Relaxed structures from a DFT study of the etch step (*O)2SiF2 + HF(g) + MeOH(g) → (*O)SiF3 + *OH + CH3OH(g) (HF breaking the Si-O back bond, with MeOH as the proton's relay) on α-quartz SiO2(0001) with 9.7 geminal silanols per nm²

They can include metastable forms, forms that only their symmetry keeps from distorting, and reference structures, such as a clean host or a free molecule. Many lattices were held, and may come from another functional. Learned potentials proposed many of the starting structures, and made any amorphous part.

A slab (1 C, 3 F, 31 H, 83 O and 35 Si atoms), relaxed in r2SCAN+rVV10 with the first 56 atoms held:
153
Lattice="12.8783 0 0 -6.4392 11.153 0 0 0 27.5" pbc="T T F"
O 4.898 0.035 6
H 0.004 0.703 6.009
O 0.299 1.628 6
H 8.283 2.296 6.009
O 8.578 3.221 6
H 3.683 3.89 6.009
O 3.978 4.815 6
H -0.916 5.483 6.009
O -0.621 6.408 6
H 7.363 7.076 6.009
O 7.658 8.001 6
H 2.764 8.669 6.009
O 3.058 9.595 6
H -1.836 10.263 6.009
H 6.634 0.006 6.192
H 2.035 1.599 6.192
H 10.314 3.192 6.192
H 5.714 4.786 6.192
H 1.115 6.379 6.192
H -3.484 7.972 6.192
H 4.794 9.565 6.192
O 7.541 0.274 6.441
O 2.942 1.867 6.441
O -1.658 3.46 6.441
O 6.621 5.053 6.441
O 2.022 6.647 6.441
O -2.578 8.24 6.441
O 5.701 9.833 6.441
Si 4.106 0.968 7.098
Si -0.493 2.562 7.098
Si 7.786 4.155 7.098
Si 3.187 5.748 7.098
Si -1.413 7.341 7.098
Si 6.866 8.935 7.098
Si 2.267 10.528 7.098
O 9.677 0.513 7.697
O 5.077 2.107 7.697
O 0.478 3.7 7.697
O 8.757 5.293 7.697
O 4.157 6.887 7.697
O -0.442 8.48 7.697
O -5.042 10.073 7.697
O -0.869 1.538 8.291
O 7.41 3.131 8.291
O 2.81 4.724 8.291
O -1.789 6.317 8.291
O 6.49 7.911 8.291
O 1.891 9.504 8.291
O -2.709 11.097 8.291
Si 10.744 0.739 8.89
Si 6.144 2.333 8.89
Si 1.545 3.926 8.89
Si -3.054 5.519 8.89
Si 5.225 7.113 8.89
Si 0.625 8.706 8.89
Si -3.974 10.299 8.89
O 6.641 0.914 9.474
O 2.036 2.518 9.504
O 10.289 4.102 9.5
O 5.699 5.687 9.469
O 1.086 7.285 9.493
O -3.497 8.884 9.493
O 4.804 10.471 9.462
O 10.053 1.569 10.091
O 5.473 3.16 10.104
O 0.846 4.765 10.088
O 9.143 6.368 10.095
O 4.537 7.942 10.091
O -0.059 9.536 10.092
O -4.654 11.134 10.093
Si 1.731 1.472 10.699
Si 10.01 3.06 10.706
Si 5.431 4.664 10.688
Si 0.805 6.255 10.707
Si -3.775 7.86 10.714
Si 4.489 9.445 10.669
Si -0.104 11.034 10.677
O 4.856 0.105 11.285
O 0.262 1.674 11.328
O 3.012 9.69 11.271
O 8.553 3.269 11.374
O 3.971 4.86 11.353
O -0.626 6.486 11.42
O 7.659 8.111 11.4
O 7.426 0.096 11.85
O -1.731 3.279 11.833
O 6.572 4.924 11.802
O 1.956 6.475 11.823
O -2.637 8.099 11.841
O 5.589 9.668 11.828
O 2.845 1.674 11.865
Si 2.331 10.577 12.438
Si 4.165 0.966 12.456
Si -0.436 2.572 12.48
Si 7.857 4.227 12.481
Si 3.261 5.793 12.466
Si -1.36 7.404 12.54
Si 6.89 9.011 12.508
O 9.801 0.55 12.947
O 5.224 2.047 13.015
O 0.655 3.654 12.979
O 8.946 5.291 13.002
O 4.316 6.895 12.974
O -5.001 10.181 13.04
O -0.328 8.518 13.094
O 3.773 0.017 13.713
O 1.969 9.65 13.71
O -0.849 1.682 13.761
O 7.355 3.397 13.776
O 2.828 4.93 13.769
O -1.827 6.567 13.835
O 6.465 8.135 13.794
Si 10.749 0.813 14.248
Si -3.957 10.38 14.244
Si 6.185 2.407 14.265
Si 1.566 4.045 14.255
Si -2.988 5.537 14.313
Si 5.228 7.218 14.279
Si 0.709 8.827 14.301
O -2.081 4.274 14.801
F -3.529 8.991 14.833
O 5.982 5.939 14.93
O 4.943 10.658 14.913
O 7.011 1.216 14.972
O 2.338 2.796 14.97
O 1.395 7.533 14.989
H 6.708 0.283 15.128
H 10.378 3.443 15.113
H 4.496 9.825 15.146
H 8.913 1.609 15.239
H 4.252 3.09 15.185
H -0.327 4.717 15.206
H 5.535 5.131 15.224
H 0.965 6.668 15.157
O 9.877 1.753 15.272
H 1.867 2.029 15.32
O 0.634 4.915 15.272
H 3.328 7.82 15.291
O 4.281 8.026 15.335
F 1.786 0.076 15.382
O 5.211 3.161 15.372
H 8.037 6.22 15.355
O 0.033 9.848 15.374
O 8.975 6.057 15.531
H -0.851 9.786 15.79
F -2.135 10.513 16.649
H 5.22 2.12 16.9
H 4.609 0.226 17.051
H 7.108 0.85 17.647
O 5.101 1.451 17.603
C 6.343 1.276 18.303
H 6.686 2.233 18.699
H 6.148 0.593 19.129

A slab (1 C, 3 F, 31 H, 83 O and 35 Si atoms), relaxed in r2SCAN+rVV10 with the first 56 atoms held:
153
Lattice="12.8783 0 0 -6.4392 11.153 0 0 0 27.5" pbc="T T F"
O 4.898 0.035 6
H 0.004 0.703 6.009
O 0.299 1.628 6
H 8.283 2.296 6.009
O 8.578 3.221 6
H 3.683 3.89 6.009
O 3.978 4.815 6
H -0.916 5.483 6.009
O -0.621 6.408 6
H 7.363 7.076 6.009
O 7.658 8.001 6
H 2.764 8.669 6.009
O 3.058 9.595 6
H -1.836 10.263 6.009
H 6.634 0.006 6.192
H 2.035 1.599 6.192
H 10.314 3.192 6.192
H 5.714 4.786 6.192
H 1.115 6.379 6.192
H -3.484 7.972 6.192
H 4.794 9.565 6.192
O 7.541 0.274 6.441
O 2.942 1.867 6.441
O -1.658 3.46 6.441
O 6.621 5.053 6.441
O 2.022 6.647 6.441
O -2.578 8.24 6.441
O 5.701 9.833 6.441
Si 4.106 0.968 7.098
Si -0.493 2.562 7.098
Si 7.786 4.155 7.098
Si 3.187 5.748 7.098
Si -1.413 7.341 7.098
Si 6.866 8.935 7.098
Si 2.267 10.528 7.098
O 9.677 0.513 7.697
O 5.077 2.107 7.697
O 0.478 3.7 7.697
O 8.757 5.293 7.697
O 4.157 6.887 7.697
O -0.442 8.48 7.697
O -5.042 10.073 7.697
O -0.869 1.538 8.291
O 7.41 3.131 8.291
O 2.81 4.724 8.291
O -1.789 6.317 8.291
O 6.49 7.911 8.291
O 1.891 9.504 8.291
O -2.709 11.097 8.291
Si 10.744 0.739 8.89
Si 6.144 2.333 8.89
Si 1.545 3.926 8.89
Si -3.054 5.519 8.89
Si 5.225 7.113 8.89
Si 0.625 8.706 8.89
Si -3.974 10.299 8.89
O 6.641 0.913 9.473
O 2.038 2.519 9.507
O 10.29 4.102 9.497
O 5.697 5.688 9.473
O 1.088 7.286 9.494
O -3.498 8.884 9.492
O 4.805 10.471 9.459
O 10.052 1.567 10.09
O 5.473 3.16 10.104
O 0.845 4.765 10.087
O 9.143 6.368 10.095
O 4.534 7.942 10.089
O -0.059 9.536 10.092
O -4.652 11.135 10.093
Si 1.733 1.472 10.702
Si 10.007 3.06 10.703
Si 5.43 4.662 10.691
Si 0.805 6.255 10.707
Si -3.776 7.86 10.714
Si 4.485 9.446 10.666
Si -0.104 11.034 10.676
O 4.855 0.104 11.281
O 0.262 1.676 11.328
O 3.01 9.697 11.267
O 8.547 3.27 11.365
O 3.969 4.855 11.357
O -0.627 6.488 11.417
O 7.657 8.112 11.398
O -1.737 3.277 11.833
O 6.569 4.921 11.808
O 1.955 6.471 11.826
O -2.639 8.1 11.841
O 5.585 9.668 11.826
O 7.423 0.099 11.852
O 2.846 1.672 11.87
Si 2.33 10.58 12.439
Si 4.166 0.96 12.458
Si -0.442 2.572 12.477
Si 7.858 4.223 12.48
Si 3.259 5.788 12.471
Si -1.36 7.405 12.539
Si 6.886 9.011 12.505
O 9.796 0.556 12.95
O 5.228 2.033 13.025
O 0.644 3.66 12.975
O 8.948 5.285 13
O 4.315 6.887 12.98
O -5.008 10.186 13.034
O -0.327 8.518 13.091
O 3.771 0.005 13.71
O 1.971 9.648 13.706
O -0.849 1.682 13.76
O 7.363 3.384 13.772
O 2.823 4.924 13.774
O -1.827 6.566 13.832
O 6.463 8.137 13.792
Si 10.747 0.815 14.25
Si -3.96 10.37 14.236
Si 6.189 2.406 14.273
Si 1.552 4.046 14.253
Si -2.987 5.536 14.311
Si 5.231 7.216 14.282
Si 0.709 8.828 14.299
O -2.079 4.275 14.803
F -3.549 8.973 14.817
O 5.991 5.942 14.934
O 4.942 10.656 14.908
O 6.994 1.229 15.017
O 2.311 2.789 14.97
O 1.396 7.532 14.983
H 4.25 3.13 15.126
H 10.38 3.445 15.118
H 4.494 9.825 15.146
H 6.708 0.29 15.168
H 1.838 1.987 15.233
H -0.335 4.719 15.212
H 5.553 5.124 15.214
H 0.961 6.672 15.156
H 8.927 1.605 15.293
O 9.89 1.759 15.28
O 5.201 3.195 15.349
O 0.628 4.916 15.274
H 3.33 7.821 15.291
O 4.283 8.024 15.338
F 1.785 0.072 15.375
H 8.034 6.213 15.352
O 0.035 9.848 15.371
O 8.974 6.059 15.526
H -0.848 9.788 15.79
F -2.165 10.493 16.596
H 5.08 2.148 16.864
H 4.509 0.233 16.989
O 4.819 1.501 17.549
H 2.909 2.36 17.695
C 3.747 2.055 18.328
H 4.11 2.91 18.901
H 3.419 1.275 19.014
